Computed values

r²SCAN run on N on O's site in amorphous InGaZnO4 of low density (5.24 g/cm³), charge -1, as a nitride ion, with N bonded to Ga at 1.89 Å, In at 2.18 Å, In at 2.19 Å, In at 2.23 Å (remark: a learned potential made the glass) finished: wavenumber of the highest harmonic normal mode of the defect in a frozen host = 653 cm⁻¹, AIM charge q(N) of that atom = -1.56 e